LaYGa in No. 62; DFT-r2SCAN; states at the Fermi level per eV per atom of its element (La 5d): 0.44; states at the Fermi level per eV per atom of its element (La 4f): 0.048; states at the Fermi level per eV per atom of its element (Y 4d): 0.41; states at the Fermi level per eV per atom of its element (Ga 4s): 0.011; states at the Fermi level per eV per atom of its element (Ga 4p): 0.14
Sc2SiC in No. 15; DFT-r2SCAN; states at the Fermi level per eV per atom of its element (Sc 3d): 0.13; states at the Fermi level per eV per atom of its element (Si 3p): 0.12; states at the Fermi level per eV per atom of its element (C 2p): 0.016
Hf2SbAs in No. 160; DFT-r2SCAN; states at the Fermi level per eV per atom of its element (Hf 5d): 0.12; states at the Fermi level per eV per atom of its element (Sb 5s): 0.001; states at the Fermi level per eV per atom of its element (Sb 5p): 0.011; states at the Fermi level per eV per atom of its element (As 4s): 0.00; states at the Fermi level per eV per atom of its element (As 4p): 0.006
NbCrP in No. 62; DFT-r2SCAN; states at the Fermi level per eV per atom of its element (Nb 4d): 0.40; states at the Fermi level per eV per atom of its element (Cr 3d): 0.57; states at the Fermi level per eV per atom of its element (P 3p): 0.044